DFT results

crystal & case & theory & remark & energy relative to the bulk rutile (P42/mnm) phase and free NH3 at 0 K [meV per cation] & energy of the crystal that it was cut from relative to the bulk rutile (P42/mnm) phase [meV per cation] \\
\hline
a free-standing (001) film of 6 cation layers cut from anatase (I41/amd) TiO2 & 2×2 cell, with 1 NH3 taken up on each face per 57 Å² cell & r2SCAN+rVV10 & not checked against measurements; these methods wrongly put other TiO2 phases below rutile & 300.6 & -4.3 \\